DFT results

DFT-PBEsol gives MnFeAuC (P2/m) a formation energy referenced to the R-3m phases of Mn₂AuC and Fe₂AuC of -5.714 meV per atom, a ν_VRH of 0.319, a longitudinal sound velocity vl (polycrystalline) of 5.152 km/s, a speed of sound (shear waves, polycrystal) of 2.654 km/s and a Debye characteristic temperature from elastic data of 393.4 K.